First-principles data

HSE06 on r²SCAN geometries predicts that an O atom (bonded to 1 In and 2 Ga; 2.19 Å from the defect) at interstitial H (charge +1; as a hydroxyl; nearest metals Ga at 2.5 Å, In at 2.6 Å, Ga at 2.6 Å, In at 2.6 Å and Ga at 2.7 Å) in amorphous InGaO_x (In/Ga = 1/5) (remark: such values missed their lab check; a learned potential made the glass) has a ¹⁷O quadrupolar coupling constant C_Q of 5.03 MHz. PBE0-D3(BJ)/SMD//B3LYP-D4 with no outer waters gives the aqueous conversion of [Hf(HPO4)2(OH)(H2O)2]⁻ (pentagonal bipyramidal, singlet, ligand bound by 4 phosphoryl O, protonated at phosphoryl O ×2) to [Hf(HPO4)(H2PO4)(OH)2(H2O)3]⁻ (pentagonal bipyramidal, singlet, ligand bound by 2 phosphoryl O, protonated at phosphoryl O ×3) (balanced by liquid water; ligand, in any protonation state: phosphate) (remark: not checked against measurements) a standard Gibbs energy change (ΔG°, 25 °C) of 13.7 kJ/mol. r²SCAN gives a Ga atom (bonded to 4 O; 2.56 Å from the defect) at interstitial H (charge -1; as a hydroxyl; nearest metals Ga at 2.3 Å, Ga at 2.6 Å, In at 2.6 Å, Ga at 2.7 Å and In at 2.7 Å) in amorphous InGaO_x (In/Ga = 1/1) (remark: not checked against measurements; a learned potential made the glass; metals trap two of the electrons, and in HSE06 such forms are almost never as stable as charge +1; includes a lasting rearrangement of the glass; without the cell's charged background, about 0.2 eV higher per unit of positive charge; with the core hole its sign may differ) a ΔE_B(Ga 1s, initial state) with respect to the pristine-film Ga average of -0.04 eV and a Ga 1s binding energy shift without final-state effects, relative to the same atom in the absence of the defect of 0.05 eV. r²SCAN+rVV10 gives the etch step *WCl2 + *Cl → WCl3(g) (the W is an adatom, and takes Cl from the terrace) on W(110) with its terrace covered by 0.9 Cl per nm² (A = 1.13 nm² per surface cell) a zero-point energy correction to the barrier height of -0.02 eV. DD-PBE0 on HSE06 geometries gives C on O's site next to Si on Al's site in α-Al2O3 in R-3c (charge 0, spin 1/2, about C1 symmetry, nucleus: O with 3 Al at 1.88 to 1.98 Å and 1 Si at 1.92 Å, 2.66 Å from the atom with the most spin) a ¹⁷O Fermi contact term of -11.0 MHz, a uniaxial hyperfine constant b of the oxygen-17 nucleus (A∥ = a + 2b) of -3.87 MHz, a ¹⁷O nuclear quadrupole coupling e²Qq/h of 3.09 MHz and a spin density integrated over the atom's Voronoi cell of 0.023 electrons. rev-vdW-DF2 gives SiHCl3 adsorbed on Si-terminated C54-TiSi2(111) precovered with 5.9 I per nm² (1.36 nm² cell) (remark: the layer has a lower arrangement that the search missed) a d_max(Cl-Si) within the adsorbate of 2.05 Å and a Si–H bond length in the adsorbate of 1.48 Å. PW6B95-D3(BJ)//ωB97X-D3(BJ) gives the encounter complex of RhCl(PF3)2 and CH3CH(CH3)OH in the gas-phase protolysis yielding Rh(CH3CH(CH3)O)(PF3)2 and HCl (spin-zero state) (remark: not checked against measurements) a H(298 K) − ΣH(free reactants, 298 K) of -116.1 kJ/mol. DD-r²SCAN gives Be on Al's site next to Zr on Al's site in wurtzite AlN in P63mc (in its lowest form at each charge) (remark: not checked against measurements) a min eig(P_ij), elastic dipole tensor, q = -1, E_F − E_VBM = 0 (positive for expansion) of -4.0 eV, a middle of the three eigenvalues of the elastic dipole P, charge state q = -1, Fermi level pinned at the VBM, P > 0 for expansion of 12.7 eV and a largest eigenvalue of the defect force-dipole tensor at charge -1, with the Fermi level at the valence band edge (positive when the defect expands the lattice) of 17.4 eV. GGA-PBEsol gives O transport along the (20-21)/[1-210] symmetric tilt grain boundary in hexagonal close-packed Ru (remark: the same calculation in r2SCAN missed its lab check) a segregation energy, E_seg, with respect to the most stable bulk site in Ru (negative for attraction) of -1.30 eV. one-shot HSE06 on r²SCAN+rVV10 orbitals and geometries predicts that a substrate-free ultrathin film of anatase-type TiO2 (parent space group I41/amd, (101) orientation, 6 cation layers) (2×1 surface cell, unpassivated surfaces, 1 La_Ti and 1 F_O co-doping per 39 Å² supercell, dopants in the first (outermost) cation layer) (remark: not checked against measurements; the k-mesh can miss a band edge) has an ionisation energy at the face closer to the dopants of 6.31 eV and an IP (far surface) of 8.35 eV. PBEsol on HSE06 geometries predicts that a complex of a lanthanum dopant on a hafnium site and a scandium dopant on a hafnium site (La_Hf–Sc_Hf) in HZO in No. 7 (polar orthorhombic phase, Hf and Zr in alternate (001) planes, charge -1, spin 1/2, about C1 symmetry, nucleus: La with 8 O at 2.30 to 2.94 Å, part of the defect, 2.31 Å from the atom with the most spin) (remark: this charge is never the stable one; the isotropic part lacks core polarization) has a ¹³⁹La isotropic hyperfine coupling constant of 90.5 MHz and an anisotropic ¹³⁹La hyperfine coupling constant b (A∥ = a + 2b) of 50.8 MHz. harmonic transition-state theory on RPBE//rev-vdW-DF2 predicts that Si3H8* → SiH3SiHSiH3* + H* on the Ni-terminated δ-Ni2Si(100) surface (b < a < c setting) with 13.4 Si/nm² preadsorbed (lateral cell area: 1.05 nm²) (remark: the surface itself rearranges) has a common logarithm of the rate constant of the back reaction in s⁻¹ per site, at 300 °C and unit coverages of -3.9.